Relaxed structures from a DFT study of an O vacancy near the interface of HfSiO4 on Si(001)

They can include metastable forms and reference structures, such as a clean host or a free molecule. Learned potentials proposed many of the starting structures, and made any amorphous part.

A periodic cell (H4Hf19O87Si123, charge +1, net moment 1 μB), relaxed in r2SCAN:
233
Lattice="10.8885 0 0 0 10.8885 0 -1.2979 0.0441 32.6726" pbc="T T T"
O 1.278 4.036 0.02
O 3.651 6.957 0.047
O 9.356 1.433 0.112
Si 0.344 5.327 0.441
Si 4.848 5.855 0.398
Si 5.732 10.316 0.544
Si 8.226 2.522 0.624
Si 10.403 0.331 0.745
Si 2.337 2.959 0.707
Si 7.514 8.71 0.667
Si 2.681 8.101 0.765
Si 9.413 4.244 1.706
Si 6.58 1.322 1.797
Si 6.503 6.915 1.776
Si 3.892 4.226 1.879
Si 1.116 1.467 2.011
Si 1.173 6.862 2.018
Si 3.962 9.63 1.954
Si 9.223 9.624 1.972
Si 5.249 2.767 3.144
Si 7.948 5.533 3.07
Si 2.521 0.078 3.257
Si 7.9 0.095 3.338
Si 10.651 2.898 3.269
Si 5.211 8.177 3.319
Si 10.62 8.236 3.256
Si 2.555 5.514 3.355
Si 6.619 4.151 4.5
Si 3.869 1.464 4.586
Si 9.289 1.497 4.616
Si 9.241 6.86 4.566
Si 1.138 9.594 4.591
Si 1.132 4.173 4.665
Si 3.87 6.878 4.708
Si 6.554 9.586 4.66
Si -0.225 0.095 5.934
Si 5.184 0.081 5.975
Si 2.494 2.784 5.979
Si 7.925 2.829 5.961
Si 5.265 5.479 5.951
Si 10.619 5.534 5.962
Si 7.922 8.213 5.981
Si 2.473 8.253 5.998
Si 1.123 1.422 7.341
Si 6.564 1.446 7.307
Si 3.868 4.149 7.311
Si 9.28 4.169 7.345
Si 1.093 6.887 7.322
Si 9.3 9.607 7.292
Si 6.572 6.852 7.356
Si 3.828 9.615 7.358
Si 7.919 0.062 8.647
Si 2.478 5.516 8.645
Si 2.465 0.069 8.726
Si -0.251 2.788 8.693
Si 5.209 2.792 8.676
Si 7.925 5.505 8.73
Si -0.254 8.249 8.675
Si 5.189 8.226 8.699
Si 3.859 1.445 10.041
Si 9.247 1.415 10.033
Si 1.137 4.162 10.026
Si 3.802 6.863 10.049
Si 6.575 9.595 10.04
Si 6.54 4.137 10.074
Si 9.284 6.899 10.054
Si 1.094 9.574 10.066
Si -0.297 0.042 11.384
Si 5.211 0.075 11.391
Si 7.873 2.739 11.425
Si 2.517 2.821 11.387
Si -0.227 5.53 11.376
Si 5.162 5.509 11.413
Si 2.445 8.207 11.437
Si 7.91 8.231 11.428
Si 1.124 1.417 12.63
Si 9.268 4.155 12.665
Si 3.853 9.596 12.724
Si 3.847 4.158 12.832
Si 1.088 6.846 12.832
Si 6.513 6.87 12.77
Si 9.249 9.595 12.811
Si 6.51 1.391 12.854
Si -0.217 2.786 13.928
Si 2.455 0.076 14.005
Si 7.869 5.436 14.044
Si 5.178 8.277 14.147
Si 5.162 2.775 14.244
Si 2.478 5.505 14.207
Si -0.31 8.208 14.176
Si 7.863 10.896 14.223
Si 9.334 1.481 15.301
Si 1.06 4.065 15.419
Si 9.098 6.852 15.443
Si 1.163 9.605 15.406
Si 3.674 1.408 15.514
Si 6.611 4.106 15.569
Si 3.861 6.899 15.553
Si 6.526 9.526 15.694
Si -0.115 0.23 16.622
Si -0.501 5.316 16.589
Si 5.626 5.898 16.713
Si 8.352 2.993 16.79
Si 2.728 8.544 16.824
Si 4.888 10.804 16.833
Si 2.018 2.479 16.892
Si 7.316 7.569 16.881
O 9.36 4.219 17.261
O 0.903 1.31 17.419
O 3.837 9.654 17.537
H 9.989 10.355 17.623
O 0.32 6.182 17.69
O 5.332 0.829 18.127
O 8.165 2.063 18.092
H 5.261 5.542 18.107
O 2.043 8.227 18.284
O 2.374 3.026 18.375
O 7.596 7.554 18.504
Hf 0.543 7.189 19.314
O 3.098 0.647 19.614
Si 4.729 1.006 19.609
O -0.392 0.471 19.831
O 9.851 8.571 19.772
Hf 8.763 1.741 19.948
Hf 1.456 2.1 19.927
Hf 3.145 9.418 19.88
O 9.761 5.897 20.003
O -0.187 3.256 20.125
O 4.12 7.742 20.064
O 5.031 2.452 20.235
O 4.261 5.055 20.233
O 7.442 0.393 20.304
O 1.208 9.249 20.322
O 8.255 3.656 20.449
O 1.894 6.295 20.357
Hf 8.196 7.296 20.355
Si -0.295 9.861 20.488
O 5.132 10.536 20.481
Si 9.657 4.394 20.702
Si 3.477 6.394 20.724
Si 4.161 3.627 20.985
O 2.628 3.16 21.076
O 7.522 8.983 21.277
Si 6.554 10.356 21.429
O 6.971 6.246 21.661
O 1.315 0.954 21.869
O 9.243 1.676 22.13
O 3.096 9.738 22.062
O -0.706 9.918 22.051
O 9.901 4.72 22.28
O 3.615 6.6 22.307
O 9.233 7.352 22.37
O 4.829 3.894 22.474
O 5.652 9.222 22.633
Si 2.593 0.287 22.688
O 6.841 0.533 22.66
O 3.788 1.313 22.91
Si 7.923 1.646 23.139
Si 9.593 6.008 23.221
Hf 7.268 7.987 23.184
Hf -0.269 0.418 23.275
Hf 6.466 5.056 23.301
O 7.17 3.057 23.379
Hf 4.059 8.182 23.376
O 5.671 6.951 23.933
O 8.179 5.85 24.043
O 1.961 7.938 23.972
Hf 4.639 2.618 24.13
O 1.766 10.891 24.074
O -0.032 6.111 24.206
O 8.816 0.972 24.368
O 7.759 9.08 24.692
Si 1.288 6.741 24.866
O -0.33 9.98 24.901
O 5.715 1.246 25.002
O 5.6 4.378 25.16
O 2.414 5.611 25.182
O 3.081 3.063 25.272
O 3.771 9.074 25.33
Hf 1.561 9.386 25.602
Hf 8.774 10.277 25.787
Si 2.563 4.317 26.149
O 0.925 7.604 26.194
Si 5.848 1.046 26.575
Si 4.391 9.239 26.838
O 1.098 4.125 26.862
O 7.364 0.566 26.962
O 9.816 1.085 26.96
O 4.88 10.757 27.03
Hf 5.718 4.386 27.164
O 5.622 8.236 27.191
O 1.141 10.448 27.23
O 5.619 2.46 27.29
O 3.596 4.559 27.413
O 8.964 9.149 27.424
O 7.653 4.64 27.679
Si 0.198 0.659 27.812
O 3.177 9.006 27.859
O 1.19 1.86 28.362
O 5.19 6.102 28.634
Hf 8.381 1.021 28.671
Hf 0.654 3.939 28.702
Si 5.788 7.619 28.704
O 9.602 3.12 28.837
Si 8.673 4.507 28.915
Si 8.461 8.841 28.919
O -0.888 5.52 28.97
O 7.391 7.62 29.028
O -0.597 0.256 29.21
O 3.595 0.688 29.186
O 1.649 5.593 29.518
O 7.849 10.209 29.521
Si 2.35 1.57 29.584
O 5.285 3.76 29.56
Hf 3.714 4.972 29.669
O 7.201 2.034 29.786
O 2.434 3.194 29.848
O -1.067 8.46 29.815
O 4.946 8.453 29.797
Hf 3.364 9.644 29.862
Hf 0.19 6.87 30.173
O 7.787 4.508 30.281
O 1.525 8.584 30.288
Si 6.597 3.373 30.425
O 1.562 0.557 30.605
Hf 0.139 10.055 30.739
O 3.939 5.412 31.548
O -0.792 6.253 31.711
O 3.888 10.272 31.688
O 6.197 3.196 31.968
H 6.662 8.4 31.965
O -1.021 10.55 32.165
H 1.731 2.308 32.273

A periodic cell (H4Hf19O87Si123, charge +2), relaxed in r2SCAN:
233
Lattice="10.8885 0 0 0 10.8885 0 -1.2979 0.0441 32.6726" pbc="T T T"
O 1.403 3.933 0.012
O 9.447 1.313 0.086
Si 4.989 6.149 0.259
Si 0.482 5.228 0.432
Si 8.35 2.437 0.622
Si 5.85 10.299 0.588
Si 2.331 2.758 0.749
O 4.611 4.644 0.728
Si 7.614 8.673 0.664
Si 10.469 0.204 0.762
Si 3.259 7.672 1.044
Si 9.539 4.156 1.711
Si 6.713 1.261 1.846
Si 6.656 6.877 1.778
Si 3.872 3.906 2.018
Si 1.364 6.754 1.991
Si 9.314 9.518 1.99
Si 4.059 9.592 1.96
Si 1.12 1.327 2.062
Si 8.049 5.433 3.059
Si 5.353 2.612 3.245
Si 10.758 8.131 3.228
Si 10.718 2.81 3.307
Si 5.308 8.07 3.325
Si 2.582 10.871 3.288
Si 2.672 5.382 3.414
Si 8.01 10.89 3.366
Si 6.703 4.079 4.52
Si 9.346 6.768 4.546
Si 3.937 1.342 4.644
Si 1.212 9.498 4.614
Si 9.363 1.42 4.655
Si 1.196 4.079 4.704
Si 3.962 6.794 4.737
Si 6.628 9.519 4.675
Si -0.148 0.014 5.953
Si 2.571 2.699 6.01
Si 7.994 2.757 5.987
Si 5.353 5.4 5.981
Si -0.202 5.452 5.984
Si 8.006 8.122 5.965
Si 2.551 8.168 6.018
Si 5.252 10.866 6.022
Si 6.623 1.38 7.325
Si 3.935 4.08 7.329
Si 1.158 6.814 7.335
Si 9.356 9.537 7.294
Si 1.187 1.346 7.364
Si 9.343 4.096 7.369
Si 6.655 6.784 7.369
Si 3.891 9.526 7.393
Si -0.188 2.718 8.71
Si 5.267 2.725 8.694
Si 2.54 5.448 8.658
Si 5.26 8.149 8.718
Si -0.198 8.181 8.679
Si 2.528 10.888 8.745
Si 7.979 10.884 8.655
Si 7.993 5.438 8.75
Si 9.297 1.356 10.042
Si 1.19 4.104 10.036
Si 6.629 9.54 10.049
Si 3.91 1.387 10.056
Si 6.59 4.082 10.085
Si 3.857 6.801 10.061
Si 9.339 6.845 10.067
Si 1.139 9.516 10.074
Si 5.263 0.02 11.399
Si 7.92 2.685 11.43
Si 2.566 2.77 11.395
Si -0.174 5.478 11.384
Si 5.212 5.455 11.426
Si 2.492 8.154 11.439
Si 7.96 8.181 11.436
Si -0.252 10.875 11.393
Si 1.161 1.376 12.629
Si 9.306 4.114 12.663
Si 3.89 9.551 12.724
Si 3.885 4.115 12.838
Si 1.131 6.805 12.838
Si 6.551 6.835 12.775
Si 9.287 9.549 12.819
Si 6.551 1.348 12.858
Si -0.183 2.746 13.923
Si 2.493 0.041 13.998
Si 7.911 5.406 14.04
Si 5.198 2.734 14.241
Si 2.518 5.47 14.212
Si -0.271 8.168 14.182
Si 5.205 8.238 14.154
Si 7.898 10.855 14.225
Si 9.363 1.45 15.296
Si 1.078 4.045 15.406
Si 1.192 9.584 15.397
Si 3.695 1.384 15.507
Si 6.635 4.087 15.548
Si 9.126 6.826 15.45
Si 3.883 6.869 15.568
Si 6.539 9.508 15.692
Si -0.085 0.208 16.62
Si -0.477 5.289 16.598
Si 5.654 5.866 16.713
Si 8.363 2.975 16.757
Si 2.74 8.527 16.826
Si 4.896 10.79 16.837
Si 2.034 2.471 16.873
Si 7.325 7.557 16.865
O 9.386 4.179 17.252
O 0.924 1.299 17.419
O 3.842 9.643 17.539
H 10.028 10.318 17.615
O 0.337 6.146 17.71
O 8.12 2.045 18.046
O 5.312 0.839 18.122
H 5.309 5.501 18.11
O 2.363 3.054 18.348
O 2.021 8.236 18.274
O 7.57 7.58 18.489
Hf 0.503 7.222 19.301
O 3.051 0.681 19.582
Si 4.681 1.044 19.589
O 9.803 8.611 19.747
O -0.459 0.521 19.791
Hf 8.697 1.782 19.911
Hf 1.397 2.134 19.877
Hf 3.101 9.457 19.866
O 9.708 5.947 19.983
O -0.24 3.299 20.094
O 4.084 7.788 20.061
O 4.972 2.498 20.204
O 4.188 5.107 20.209
O 7.375 0.443 20.295
Hf 8.151 7.355 20.345
O 1.155 9.312 20.278
O 8.195 3.704 20.382
O 1.839 6.372 20.395
Si -0.35 9.912 20.448
O 5.069 10.58 20.481
Si 9.596 4.436 20.662
Si 3.432 6.451 20.727
Si 4.089 3.671 20.943
O 2.562 3.194 21.039
O 7.458 9.038 21.276
Si 6.489 10.41 21.421
O 6.898 6.312 21.635
O 1.248 1.003 21.816
O -0.773 9.979 22.009
O 9.161 1.74 22.092
O 3.026 9.779 22.051
O 9.809 4.753 22.248
O 3.599 6.656 22.31
O 4.747 3.946 22.437
O 9.173 7.399 22.358
Si 2.513 0.333 22.648
O 6.758 0.599 22.648
O 5.584 9.276 22.638
O 3.711 1.349 22.906
Si 7.838 1.727 23.099
Hf -0.36 0.499 23.215
Hf 6.385 5.126 23.241
Si 9.519 6.04 23.195
Hf 7.209 8.044 23.179
O 7.087 3.138 23.32
Hf 4 8.238 23.392
O 5.615 7.018 23.942
O 1.874 7.977 23.93
O 1.658 0.066 24.023
O 8.101 5.9 24.015
Hf 4.566 2.676 24.085
O -0.098 6.121 24.174
O 8.731 1.079 24.338
O 7.665 9.158 24.684
Si 1.207 6.78 24.833
O -0.462 10.056 24.835
O 5.685 1.381 25.012
O 5.533 4.456 25.114
O 2.354 5.675 25.166
O 3.036 3.13 25.267
O 3.616 9.132 25.38
Hf 1.403 9.44 25.497
Hf 8.658 10.395 25.741
Si 2.507 4.384 26.131
O 0.818 7.653 26.148
Si 5.747 1.17 26.589
O 1.046 4.174 26.844
O 9.766 1.171 26.915
Si 4.258 9.366 26.872
O 7.259 0.658 26.981
O 4.728 10.9 26.982
Hf 5.666 4.499 27.078
O 5.526 8.393 27.194
O 1.075 10.486 27.159
O 5.519 2.588 27.314
O 3.543 4.659 27.397
O 8.897 9.286 27.391
Si 0.162 0.726 27.742
O 7.588 4.683 27.657
O 3.128 9.121 27.992
O 1.193 1.896 28.303
Hf 8.334 1.107 28.642
O 5.15 6.205 28.572
Hf 0.595 3.966 28.677
Si 5.73 7.738 28.684
O 9.531 3.147 28.828
Si 8.598 4.537 28.896
O -0.965 5.544 28.946
Si 8.41 8.93 28.875
O 7.341 7.713 28.968
O -0.628 0.352 29.154
O 3.648 0.793 29.258
O 1.569 5.65 29.444
Si 2.343 1.636 29.552
Hf 3.658 5.129 29.594
O 7.863 10.292 29.555
O 7.099 2.115 29.712
O -1.106 8.491 29.738
O 2.349 3.263 29.839
O 5.156 3.88 29.772
O 4.955 8.575 29.821
Hf 3.357 9.752 29.941
Hf 0.121 6.887 30.121
O 7.728 4.557 30.272
O 1.568 0.531 30.51
Si 6.542 3.421 30.456
O 1.437 8.582 30.475
Hf 0.073 10.089 30.626
O 3.798 6.104 31.306
O -0.702 6.196 31.723
O 3.936 10.34 31.765
O 6.288 3.153 32.018
H 6.738 8.346 31.959
O -0.87 10.389 32.246
H 1.796 2.131 32.346

A periodic cell (H4Hf19O87Si123), relaxed in r2SCAN:
233
Lattice="10.8885 0 0 0 10.8885 0 -1.2979 0.0441 32.6726" pbc="T T T"
O 1.205 3.881 0.027
O 9.27 1.342 0.066
Si 4.697 6.257 0.215
Si 0.29 5.198 0.429
Si 2.735 7.766 0.361
Si 5.628 10.239 0.462
Si 8.156 2.441 0.603
Si 7.424 8.639 0.624
Si 10.314 0.24 0.714
O 4.302 4.733 0.654
Si 2.156 2.754 0.791
Si 9.348 4.147 1.702
Si 3.807 9.413 1.743
Si 6.513 1.214 1.757
Si 6.409 6.891 1.771
Si 1.27 6.738 1.905
Si 9.167 9.503 1.901
Si 3.694 3.963 1.994
Si 0.94 1.317 2.081
Si 7.861 5.45 3.023
Si 10.635 8.105 3.132
Si 5.206 2.625 3.162
Si 2.463 10.804 3.161
Si 10.553 2.823 3.302
Si 5.112 8.153 3.265
Si 7.858 10.88 3.286
Si 2.488 5.419 3.386
Si 3.799 1.308 4.542
Si 6.563 4.061 4.48
Si 9.215 6.772 4.484
Si 1.084 9.478 4.538
Si 9.212 1.397 4.611
Si 6.489 9.51 4.617
Si 1.071 4.079 4.678
Si 3.829 6.808 4.684
Si 2.447 2.667 5.946
Si 5.219 5.403 5.925
Si 10.558 5.457 5.943
Si 7.887 8.13 5.911
Si 10.62 10.883 5.895
Si 7.865 2.747 5.953
Si 2.423 8.166 5.975
Si 5.136 10.877 5.962
Si 1.077 1.325 7.316
Si 6.503 1.37 7.295
Si 3.82 4.059 7.274
Si 9.232 4.088 7.329
Si 1.043 6.807 7.302
Si 6.547 6.774 7.316
Si 3.781 9.527 7.341
Si 9.25 9.518 7.255
Si 2.438 5.434 8.616
Si 7.881 10.875 8.618
Si -0.284 2.711 8.667
Si 5.163 2.726 8.663
Si 7.889 5.435 8.712
Si 5.162 8.147 8.67
Si -0.297 8.178 8.654
Si 2.43 10.881 8.71
Si 9.212 1.343 10.008
Si 3.818 1.378 10.029
Si 1.103 4.086 10.008
Si 3.772 6.786 10.02
Si 9.251 6.829 10.039
Si 1.057 9.504 10.048
Si 6.541 9.524 10.019
Si 6.504 4.072 10.058
Si 7.848 2.678 11.405
Si 2.489 2.761 11.381
Si -0.253 5.465 11.36
Si 5.136 5.45 11.399
Si 2.422 8.142 11.412
Si 7.884 8.17 11.415
Si -0.322 10.874 11.369
Si 5.184 10.902 11.374
Si 1.096 1.361 12.627
Si 9.244 4.095 12.653
Si 3.826 9.536 12.708
Si 6.486 1.336 12.838
Si 3.826 4.104 12.823
Si 1.07 6.785 12.814
Si 6.489 6.813 12.759
Si 9.228 9.54 12.796
Si -0.235 2.74 13.929
Si 2.439 0.025 13.998
Si 7.853 5.385 14.037
Si 5.163 8.23 14.138
Si 5.153 2.73 14.235
Si 2.468 5.461 14.203
Si -0.32 8.157 14.158
Si 7.847 10.85 14.208
Si 9.313 1.435 15.3
Si 1.05 4.027 15.417
Si 9.087 6.81 15.429
Si 1.149 9.551 15.399
Si 3.663 1.368 15.503
Si 6.603 4.061 15.573
Si 3.854 6.86 15.555
Si 6.515 9.484 15.683
Si -0.13 0.181 16.609
Si -0.499 5.295 16.587
Si 5.627 5.864 16.715
Si 8.358 2.959 16.799
Si 2.733 8.521 16.826
Si 4.893 10.784 16.826
Si 2.007 2.436 16.887
Si 7.321 7.538 16.886
O 9.362 4.195 17.255
O 0.899 1.261 17.376
O 3.843 9.637 17.535
H 9.989 10.323 17.635
O 0.315 6.176 17.685
O 5.351 0.814 18.114
O 8.204 2.046 18.116
H 5.259 5.508 18.107
O 2.063 8.214 18.292
O 2.362 2.981 18.372
O 7.628 7.547 18.502
Hf 0.569 7.176 19.315
O 3.142 0.653 19.626
Si 4.775 1.008 19.608
O 9.905 8.581 19.786
O -0.321 0.469 19.857
Hf 3.183 9.427 19.89
Hf 8.83 1.742 19.972
Hf 1.504 2.104 19.984
O 9.795 5.902 20.017
O 4.144 7.747 20.099
O 5.08 2.461 20.222
O -0.127 3.276 20.16
O 7.499 0.411 20.321
O 4.314 5.064 20.254
O 1.928 6.27 20.341
Hf 8.231 7.316 20.368
O 1.263 9.233 20.352
O 8.312 3.653 20.469
Si -0.236 9.858 20.524
O 5.192 10.553 20.487
Si 9.703 4.406 20.732
Si 3.501 6.387 20.746
Si 4.23 3.632 21.001
O 2.693 3.173 21.097
O 7.587 9.01 21.287
Si 6.61 10.385 21.457
O 7.033 6.25 21.657
O 1.378 0.963 21.907
O 9.33 1.673 22.136
O 3.161 9.773 22.066
O -0.63 9.917 22.089
O 9.952 4.753 22.306
O 3.614 6.592 22.327
O 9.282 7.383 22.356
O 4.901 3.893 22.489
O 5.731 9.27 22.631
Si 2.657 0.304 22.731
O 6.907 0.587 22.674
O 3.835 1.352 22.943
Si 8.012 1.685 23.147
Si 9.649 6.058 23.229
Hf 7.342 8.03 23.215
Hf -0.193 0.409 23.335
Hf 6.548 5.065 23.309
Hf 4.121 8.215 23.337
O 7.33 3.132 23.374
O 5.733 6.988 23.908
O 2.066 8.026 24.03
O 8.238 5.92 24.06
O 1.842 10.914 24.123
Hf 4.593 2.696 24.186
O 0.027 6.215 24.195
O 8.891 1.009 24.385
O 7.857 9.141 24.701
Si 1.336 6.841 24.881
O 5.735 1.368 25.032
O -0.24 10.046 24.994
O 5.627 4.425 25.151
O 2.434 5.68 25.18
O 3.959 9.235 25.181
O 3.039 3.134 25.325
Hf 1.738 9.449 25.748
Hf 8.857 10.34 25.839
Si 2.534 4.413 26.183
O 0.974 7.687 26.217
Si 5.905 1.161 26.604
Si 4.53 9.331 26.701
O 1.077 4.275 26.906
O 7.424 0.694 26.974
O -1.052 1.186 26.996
O 5.724 8.295 27.058
O 4.988 10.826 27.063
Hf 5.725 4.488 27.171
O 5.611 2.563 27.32
O 1.194 10.61 27.28
O 3.596 4.683 27.414
O 9.032 9.242 27.488
O 3.176 9.11 27.551
O 7.635 4.735 27.728
Si 0.22 0.793 27.858
O 1.16 2.034 28.399
O 5.22 6.228 28.548
Si 5.851 7.731 28.601
Hf 8.405 1.136 28.712
Hf 0.598 4.11 28.753
O 9.56 3.208 28.896
Si 8.645 4.609 28.987
O -0.924 5.612 29.038
O 7.425 7.728 29.02
Si 8.517 8.941 28.985
O 3.567 0.891 29.101
O -0.567 0.357 29.252
O 1.601 5.759 29.542
Si 2.345 1.767 29.594
O 5.213 3.923 29.629
Hf 3.679 5.195 29.614
O 4.962 8.655 29.563
O 7.882 10.312 29.555
O 7.118 2.131 29.732
Hf 3.384 9.822 29.693
O 2.416 3.386 29.879
O -1.045 8.547 29.922
O 1.608 8.808 30.043
O 7.725 4.577 30.331
Si 6.53 3.447 30.438
Hf 0.217 7.006 30.39
O 1.599 0.745 30.628
Hf 0.249 10.172 30.755
O 3.86 6.12 31.311
O 3.876 10.291 31.564
O -0.934 6.091 31.692
H 6.553 8.271 31.93
O 6.139 3.178 31.971
O -0.972 10.565 32.176
H 1.665 2.131 32.422

A periodic cell (H4Hf19O87Si123, charge +2), relaxed in HSE06:
233
Lattice="10.8885 0 0 0 10.8885 0 -1.2979 0.0441 32.6726" pbc="T T T"
O 1.357 4.035 0.046
O 9.46 1.37 0.123
O 3.786 6.951 0.266
Si 0.411 5.308 0.459
Si 4.963 5.775 0.456
Si 8.332 2.469 0.623
Si 5.844 10.321 0.602
Si 2.399 2.934 0.721
Si 7.583 8.678 0.709
Si 10.498 0.27 0.778
Si 2.972 7.917 1.273
Si 9.491 4.208 1.726
Si 6.684 1.309 1.849
Si 6.601 6.866 1.812
Si 3.963 4.167 1.916
Si 1.184 1.446 2.035
Si 9.289 9.592 2.011
Si 1.182 6.789 2.118
Si 4.08 9.719 2.054
Si 8.03 5.493 3.108
Si 5.321 2.73 3.188
Si 2.564 0.085 3.337
Si 10.712 2.862 3.295
Si 10.665 8.219 3.325
Si 7.973 0.06 3.381
Si 2.631 5.443 3.414
Si 5.281 8.112 3.355
Si 6.683 4.124 4.532
Si 3.933 1.454 4.641
Si 9.294 6.825 4.614
Si 1.194 9.571 4.641
Si 9.351 1.472 4.65
Si 1.175 4.128 4.709
Si 6.606 9.563 4.691
Si 3.925 6.839 4.753
Si -0.174 0.074 5.97
Si 5.234 0.051 6.009
Si 2.547 2.762 6.024
Si 7.981 2.802 5.989
Si 5.327 5.447 5.984
Si -0.216 5.504 5.998
Si 2.527 8.224 6.03
Si 7.963 8.18 6.01
Si 6.613 1.424 7.327
Si 3.916 4.133 7.34
Si 1.141 6.864 7.346
Si 9.34 9.586 7.31
Si 1.17 1.399 7.373
Si 9.326 4.144 7.372
Si 6.617 6.828 7.387
Si 3.875 9.591 7.386
Si 2.508 0.044 8.747
Si 7.962 0.041 8.662
Si -0.208 2.766 8.714
Si 5.253 2.769 8.691
Si 2.523 5.498 8.664
Si -0.215 8.227 8.687
Si 5.231 8.203 8.72
Si 7.969 5.481 8.751
Si 9.282 1.398 10.044
Si 1.175 4.146 10.034
Si 6.613 9.579 10.047
Si 3.897 1.428 10.05
Si 6.575 4.119 10.085
Si 3.836 6.849 10.064
Si 9.321 6.883 10.063
Si 1.126 9.555 10.076
Si -0.267 0.024 11.388
Si 5.247 0.058 11.39
Si 7.904 2.72 11.428
Si 2.552 2.807 11.387
Si -0.192 5.515 11.375
Si 5.195 5.493 11.416
Si 2.474 8.192 11.442
Si 7.943 8.215 11.429
Si 1.151 1.407 12.62
Si 9.294 4.147 12.653
Si 3.881 9.585 12.715
Si 3.873 4.147 12.827
Si 1.113 6.835 12.829
Si 6.538 6.864 12.764
Si 9.272 9.582 12.809
Si 6.536 1.377 12.851
Si -0.196 2.776 13.907
Si 2.483 0.069 13.985
Si 7.894 5.431 14.024
Si 5.198 8.267 14.137
Si 5.184 2.763 14.228
Si 2.502 5.497 14.196
Si -0.288 8.196 14.164
Si 7.88 10.879 14.214
Si 9.348 1.475 15.275
Si 1.07 4.064 15.392
Si 9.111 6.848 15.426
Si 1.183 9.603 15.373
Si 3.689 1.406 15.493
Si 6.627 4.108 15.533
Si 3.876 6.896 15.538
Si 6.53 9.522 15.681
Si -0.095 0.227 16.584
Si -0.492 5.309 16.567
Si 8.355 2.993 16.745
Si 5.642 5.89 16.684
Si 2.733 8.545 16.802
Si 4.886 10.803 16.821
Si 2.024 2.48 16.853
Si 7.32 7.566 16.852
O 9.371 4.204 17.218
O 0.918 1.307 17.378
O 3.831 9.658 17.514
H 10.019 10.342 17.582
O 0.314 6.168 17.679
O 8.13 2.071 18.042
O 5.307 0.838 18.113
H 5.281 5.52 18.074
O 2.026 8.238 18.249
O 2.355 3.043 18.332
O 7.583 7.561 18.473
Hf 0.521 7.21 19.28
O 3.065 0.673 19.584
Si 4.692 1.031 19.586
O 9.817 8.584 19.737
O -0.461 0.496 19.777
Hf 8.703 1.767 19.902
Hf 1.422 2.134 19.877
Hf 3.112 9.444 19.854
O 9.73 5.922 19.979
O 4.091 7.773 20.023
O -0.232 3.272 20.091
O 4.985 2.479 20.211
O 4.223 5.09 20.211
O 7.382 0.423 20.282
Hf 8.167 7.321 20.326
O 1.165 9.291 20.259
O 8.214 3.688 20.391
O 1.868 6.347 20.351
Si -0.339 9.89 20.43
O 5.08 10.559 20.463
Si 9.616 4.414 20.66
Si 3.452 6.437 20.698
O 2.584 3.193 21.03
Si 4.114 3.659 20.951
O 7.465 9.003 21.25
Si 6.503 10.377 21.395
O 6.928 6.284 21.648
O 1.258 0.991 21.805
O 3.039 9.769 22.041
O -0.757 9.958 21.987
O 9.156 1.714 22.09
O 9.84 4.73 22.241
O 3.607 6.664 22.276
O 4.766 3.927 22.447
O 9.186 7.369 22.352
Si 2.524 0.322 22.633
O 6.772 0.543 22.635
O 5.595 9.233 22.616
O 3.71 1.344 22.901
Si 7.839 1.673 23.098
Hf 7.216 8.005 23.149
Hf -0.352 0.472 23.198
Si 9.542 6.013 23.187
O 7.061 3.064 23.347
Hf 6.408 5.09 23.265
Hf 4.018 8.207 23.389
O 5.627 6.974 23.924
O 1.908 7.93 23.934
O 1.663 0.04 23.999
O 8.131 5.853 24.011
Hf 4.6 2.637 24.095
O -0.07 6.091 24.16
O 8.739 1.017 24.323
O 7.681 9.089 24.676
Si 1.227 6.741 24.839
O -0.448 10.017 24.805
O 5.643 1.265 25.003
O 5.566 4.408 25.143
O 2.371 5.644 25.195
O 3.063 3.106 25.264
O 3.618 9.091 25.413
Hf 1.414 9.406 25.46
Hf 8.676 10.321 25.723
Si 2.542 4.345 26.145
O 0.82 7.629 26.132
Si 5.768 1.074 26.574
O 7.29 0.586 26.949
O 9.789 1.126 26.886
O 1.084 4.143 26.864
Si 4.244 9.297 26.915
O 4.783 10.806 27.039
Hf 5.688 4.417 27.126
O 1.119 10.482 27.104
O 5.579 2.5 27.282
O 5.471 8.281 27.253
O 3.576 4.585 27.417
O 8.889 9.217 27.384
Si 0.193 0.695 27.704
O 7.62 4.646 27.677
O 3.116 9.087 28.038
O 1.207 1.858 28.303
Hf 8.368 1.053 28.604
Hf 0.632 3.934 28.691
O 5.144 6.123 28.679
O 9.575 3.109 28.806
Si 5.695 7.661 28.751
Si 8.641 4.49 28.901
Si 8.409 8.875 28.872
O -0.918 5.494 28.984
O 7.311 7.692 29.01
O -0.601 0.299 29.105
O 3.632 0.721 29.28
O 1.617 5.596 29.529
Si 2.333 1.565 29.556
O 5.255 3.758 29.628
O 7.912 10.253 29.55
O 7.192 2.039 29.746
Hf 3.699 4.966 29.68
O -1.101 8.436 29.728
O 2.376 3.186 29.844
O 4.892 8.461 29.897
Hf 3.33 9.696 29.983
Hf 0.15 6.86 30.156
O 7.777 4.494 30.278
Si 6.595 3.354 30.43
O 1.54 0.494 30.525
O 1.408 8.582 30.494
Hf 0.025 10.068 30.623
O 3.918 5.401 31.574
O -0.734 6.282 31.767
O 3.914 10.326 31.794
O 6.274 3.134 31.988
H 6.718 8.379 32.002
H 1.77 2.277 32.276
O -0.883 10.421 32.256
